transition-state theory on r²SCAN+rVV10 gives the reaction Si2H6(g) → SiH3* + SiH3* (dissociative adsorption) at the two atoms of one dimer (bare Si and bare Si) on otherwise H-covered Si(001)-2×1, with one Ge atom in the nearest like top site that isn't bonded to the site (2.36 nm² cell) (remark: this method missed its lab check on barriers) a log10 of the rate of crossing the barrier in s⁻¹ (from the gas at 1 Torr, per free site, 400 °C) of 1.1, a log10 of the rate of crossing the barrier in s⁻¹ (from the gas at 1 Torr, per free site, 600 °C) of 1.3, a log10 of the rate of crossing the barrier in s⁻¹ (from the gas at 1 Torr, per free site, 800 °C) of 1.4, a log10 of the rate of crossing the barrier in s⁻¹ (from the gas at 1 Torr, per free site, 1000 °C) of 1.6, a log10 of the rate constant of crossing the barrier in s⁻¹ (from the adsorbed state, 400 °C) of 8.8 and a log10 of the rate constant of crossing the barrier in s⁻¹ (from the adsorbed state, 600 °C) of 9.5.